Simulation summary

With r2SCAN+rVV10, we obtain for a rutile cell of 16 TiO₂ formula units with substitution of 1 Bi for Ti and 1 F for O (most favourable arrangement found, vanishing stress tensor, Fmm2) (remark: not checked against measurements; the rutile cell can't hold a distortion that may lower it) an ECoN(Bi) of 6, a largest deviation of Bi from its ideal lattice site of 0.04 Å, a largest deviation of O from its ideal lattice site of 0.31 Å and a largest deviation of F from its ideal lattice site of 0.10 Å.